First-principles data

TlPu2I6 (space group P-31m) was studied in r2SCAN+rVV10, where its average electron effective mass equals 19.00 m_e.
Within r2SCAN+rVV10, C<sub>14</sub>H<sub>24</sub>CuN<sub>2</sub>O<sub>10</sub>S<sub>4</sub> (space group P-1) is found to have a N magnetic moment of 0.05 μ_B and a Cu magnetic moment of 0.67 μ_B.
Within r2SCAN meta-GGA, La2NiRu (space group Amm2) is found to have a partial DOS of La 5d states at E<sub>F</sub> per eV and La atom of 0.27, a partial DOS of La 4f states at E<sub>F</sub> per eV and La atom of 0.033, a partial DOS of Ni 3d states at E<sub>F</sub> per eV and Ni atom of 0.28 and a partial DOS of Ru 4d states at E<sub>F</sub> per eV and Ru atom of 0.47.
Li<sub>3</sub>Ti<sub>3</sub>VO<sub>8</sub> (space group C2/m) was studied in r2SCAN+U, where its VB1–VB2 splitting in the spin channel of the VBM equals 0.07 eV.